## gaseous PdCpH, name: (cyclopentadienyl)hydridopalladium
ωB97M-V//ωB97X-D3(BJ) results
Pd 4d share of the extra electron's orbital in the relaxed anion: 38 %
C 2p share of the extra electron's orbital in the relaxed anion: 30 %
H 1s share of the extra electron's orbital in the relaxed anion: 13 %
Pd 5s share of the extra electron's orbital in the relaxed anion: 12 %
share of the extra electron's orbital in the relaxed anion that lies outside the free atoms' occupied shells: 6 %
root-mean-square radius of the extra electron's orbital in the relaxed anion: 2.0 Å